DFT results

We ran r²SCAN+rVV10 on Cs₃AgMg₂Br₉ (#164) and found that its magnetic moment is 0.1 μB/atom.